{"formula": "rhombohedral HgCdSeS", "sg": "No. 160", "xc": "DFT-HSE06", "calculated smallest valence-to-conduction band separation at the same k-point [eV]": 0.69, "calculated band gap with SOC [eV]": 0.58}
{"formula": "orthorhombic titanium aluminum germanide (TiAl2Ge)", "sg": "No. 51", "xc": "DFT-r2SCAN", "theoretical density [g/cm3]": 4.56, "energy of cohesion [eV atom⁻¹]": 4.20, "density of states at the Fermi energy [per eV per atom]": 0.442}
{"formula": "VIr4Be3", "sg": "Pmmn", "case": "(010) surface", "xc": "DFT-r2SCAN", "vacuum work function [eV]": 5.15}
{"formula": "NaU2Hf4P7", "sg": "P-6m2", "xc": "DFT-r2SCAN", "theoretical density [g/cm3]": 8.43, "energy of cohesion [eV atom⁻¹]": 5.65, "density of states at the Fermi energy [per eV per atom]": 0.372}
{"formula": "tetragonal VSi4C5", "sg": "No. 82", "xc": "DFT-r2SCAN", "mean atomic volume [A^3/atom]": 10.7}
{"formula": "GeSeS", "sg": "C2/c", "xc": "r²SCAN+D4", "K0 [GPa]": 16}
{"formula": "Sr-åkermanite (Sr2MgSi2O7)", "sg": "P-421m", "xc": "r²SCAN+U, at the ground state's structure", "predicted position of the Eu(II) 5d state below the host CB edge [eV]": 0.06}
{"formula": "trigonal copper hafnium iodide (Cu2HfI6)", "sg": "No. 147", "xc": "r²SCAN+D4", "ΔHf [eV atom⁻¹]": -0.61}
{"formula": "CdP2O4F4", "sg": "P2/c", "xc": "r²SCAN+rVV10", "theoretical density [g/cm3]": 3.52, "energy of cohesion [eV atom⁻¹]": 4.63}
{"formula": "Os2AlSi", "sg": "Fm-3m", "xc": "DFT-r2SCAN", "mean atomic volume [A^3/atom]": 12.9}
{"formula": "orthorhombic intermetallic Y2ThNi2", "sg": "No. 58", "xc": "DFT-r2SCAN", "mean atomic volume [A^3/atom]": 23.3}
{"formula": "Na2Th2Ir5Si5", "sg": "Amm2", "xc": "r²SCAN+rVV10", "mean atomic volume [A^3/atom]": 18.5}
{"formula": "Ho2YbN2", "sg": "P-3m1", "xc": "r²SCAN+D4", "ΔHf [eV atom⁻¹]": -1.55}
{"formula": "rhombohedral KY4Th3As6Te2", "sg": "No. 166", "xc": "DFT-r2SCAN", "mean atomic volume [A^3/atom]": 28.0}
{"formula": "orthorhombic BaSrLaAlO5", "sg": "No. 62", "xc": "DFT-HSE06", "mean atomic volume [A^3/atom]": 15.2}
{"formula": "orthorhombic ZnSiN2", "sg": "No. 33", "xc": "DFT-HSE06", "calculated smallest valence-to-conduction band separation at the same k-point [eV]": 5.20}
{"formula": "orthorhombic barium cadmium arsenide (Ba2CdAs2)", "sg": "No. 62", "xc": "DFT-r2SCAN", "theoretical density [g/cm3]": 5.35, "E_hull (compound itself excluded from the hull) [meV atom⁻¹]": 10, "energy of cohesion [eV atom⁻¹]": 3.33}
{"formula": "orthorhombic intermetallic Co2Rh", "sg": "No. 63", "case": "(001) surface", "xc": "DFT-r2SCAN", "specific surface energy [J/m²]": 2.02}
{"formula": "monoclinic Rb12K12AgO6Cl11", "sg": "No. 5", "xc": "an optimally tuned hybrid (PBE-based)", "tuned percentage of short-range HF exchange [%]": 25.3, "quadratic spread of the Wannier function used to tune the functional [Å²]": 1.60}
{"formula": "orthorhombic CaNiFeO(PO4)2", "sg": "No. 62", "xc": "r²SCAN+U", "ΔHf [eV atom⁻¹]": -2.32}
{"formula": "orthorhombic RbAl7O2N6", "sg": "No. 62", "xc": "r²SCAN+rVV10", "shear modulus [GPa]": 88, "tensile modulus [GPa]": 218}
{"formula": "Mg4CdTe5", "sg": "I-4", "xc": "r²SCAN+rVV10", "ΔHf [eV atom⁻¹]": -0.93}
{"formula": "Al4Si33C36", "sg": "P3m1", "xc": "DD-r²SCANH", "calculated band-gap energy [eV]": 2.93}
{"formula": "Ti4ReO2", "sg": "P63/mmc", "xc": "a learned potential, on a structure that the potential relaxed and DFT didn't", "volume after relaxation with a machine-learning interatomic potential instead of DFT [A^3/atom]": 12.38, "MLFF formation energy E_form of the MLFF-optimised structure without DFT re-optimisation [eV atom⁻¹]": -1.642, "ΔE_MLIP vs. competing phases (MLIP-relaxed, not DFT-relaxed) [meV atom⁻¹]": 98}
{"formula": "orthorhombic magnesium zirconium silicide (Mg3Zr4Si2)", "sg": "No. 38", "xc": "DFT-r2SCAN", "theoretical density [g/cm3]": 4.37, "E_hull (compound itself excluded from the hull) [meV atom⁻¹]": 230, "energy of cohesion [eV atom⁻¹]": 4.46, "density of states at the Fermi energy [per eV per atom]": 0.59}
{"formula": "tetragonal intermetallic ErPt5Al2", "sg": "No. 139", "xc": "DFT-r2SCAN", "shear modulus [GPa]": 79, "tensile modulus [GPa]": 208}
{"formula": "orthorhombic AlSiCN", "sg": "No. 29", "case": "carriers: holes", "xc": "DFT-HSE06", "remark": "or more", "maximum effective mass of holes over all directions with the HSE06 hybrid functional [m_e]": 50}
{"formula": "rhombohedral ordered BeSe0.5S0.5", "sg": "No. 160", "xc": "HSE06 with spin-orbit coupling where it matters, at 300 K", "hole density-of-states effective mass (HSE06) [m_e]": 0.54}
{"formula": "monoclinic SrCaSiO4", "sg": "No. 14", "case": "(10-1) surface", "xc": "DFT-r2SCAN", "specific surface energy [J/m²]": 0.98}
{"formula": "Li7TaO6", "sg": "R3", "xc": "DFT-HSE06", "calculated band-gap energy [eV]": 6.13}
{"formula": "cubic strontium yttrium palladium boride (SrYPd6B)", "sg": "No. 216", "case": "(331) surface", "xc": "DFT-r2SCAN", "specific surface energy [J/m²]": 1.36}
{"formula": "orthorhombic zirconium zinc silicide (Zr3Zn2Si3)", "sg": "No. 51", "xc": "DFT-r2SCAN", "K0 [GPa]": 125}